DFT results

Crystal & Case & Functional & Remark & Minimum energy thermochemically required for the reaction at 0 K [eV] \\
\hline
reaction WCl$_4$Br(g) + e⁻ → WCl$_4$⁻(g) + Br(g) & - & B2GP-PLYP-D3(BJ)//ωB97X-D3(BJ) & not checked against measurements & 0.23 \\
the gas-phase dissociative electron attachment e⁻ + HCl → Cl⁻ + H & - & CCSD(T)//ωB97X-D3(BJ) & not checked against measurements & 0.84 \\
gas-phase dissociative ionization e⁻ + Co(CO)2(NO)(NCMe) → Co(CO)2(NCMe) + NO⁺ + 2 e⁻ & NCMe: acetonitrile & B2GP-PLYP-D3(BJ)//ωB97X-D3(BJ) & not checked against measurements; spin-contaminated & 11.32 \\
loss of Cl⁻ from CCl$_3$I on gas-phase electron attachment to leave neutral CCl$_2$I & - & CCSD(T)//ωB97X-D3(BJ) & not checked against measurements & -0.66 \\
appearance of Cl⁺ from gaseous NbOCl$_3$ under electron impact (co-products: NbOCl$_2$ + 2 e⁻) & - & ωB97M-V//ωB97X-D3(BJ) & not checked against measurements & 17.38 \\
gas-phase dissociative ionization e⁻ + Zn(nBu) → Zn + nBu⁺ (rearranged) + 2 e⁻ & - & r2SCAN-D4//ωB97X-D3(BJ) & not checked against measurements & 7.61 \\
appearance of Cl⁺ from gaseous GaCl$_2$(OSiH$_3$) under electron impact (co-products: GaCl(OSiH$_3$) + 2 e⁻) & - & PBE0-D3(BJ)//ωB97X-D3(BJ) & not checked against measurements & 17.08 \\
reaction TaI$_2$(g) + e⁻ → TaI⁻(g) + I(g) & - & B2GP-PLYP-D3(BJ)//ωB97X-D3(BJ) & not checked against measurements; includes a large, rough spin-orbit shift; a ground state's spin is unsure & 2.35 \\
gas-phase dissociative ionization e⁻ + GeH2(OMe)2 → GeH(OMe)2 + H⁺ + 2 e⁻ & - & ωB97M-V//ωB97X-D3(BJ) & not checked against measurements & 16.93 \\
gas-phase dissociative electron attachment e⁻ + Ta(OEt)2 → Ta(OEt)⁻ + OEt & - & PBE0-D3(BJ)//ωB97X-D3(BJ) & not checked against measurements; a ground state's spin is unsure; a structure keeps a stray imaginary mode & 4.81 \\
gas-phase dissociative ionization e⁻ + WCp → W + Cp⁺ + 2 e⁻ & - & CCSD(T)//ωB97X-D3(BJ) & not checked against measurements; some of this molecule's thresholds have a large triples correction; a ground state's spin is unsure; a structure keeps a stray imaginary mode & 11.83 \\
reaction MoF$_3$Cl$_3$(g) + e⁻ → MoF$_2$Cl$_3$⁻(g) + F(g) & - & B2GP-PLYP-D3(BJ)//ωB97X-D3(BJ) & not checked against measurements & -0.67 \\
appearance of I⁺ from gaseous MoO$_2$I$_2$ under electron impact (co-products: MoO$_2$I + 2 e⁻) & - & ωB97M-V//ωB97X-D3(BJ) & not checked against measurements; includes a large, rough spin-orbit shift & 12.98 \\
the gas-phase dissociative ionization e⁻ + Te(iPr)Cl → Te(iPr)⁺ + Cl + 2 e⁻ & - & r2SCAN-D4//ωB97X-D3(BJ) & not checked against measurements & 10.72 \\
loss of Cl⁻ from MoSCl$_3$ on gas-phase electron attachment to leave neutral MoSCl$_2$ & - & PBE0-D3(BJ)//ωB97X-D3(BJ) & not checked against measurements & -0.13 \\
gas-phase dissociative ionization e⁻ + Bi(NMe2)3 → Bi(NMe2)2 + NMe2⁺ + 2 e⁻ & - & ωB97M-V//ωB97X-D3(BJ) & not checked against measurements; a ground state's spin is unsure; the ion is taken intact, though it has a lower isomer & 10.75 \\